W3MoAl2C2 (space group No. 156) was studied in TM (remark: doubtful: it includes the strain energy of another functional's geometry), where its ΔH_f equals -0.1 eV per atom.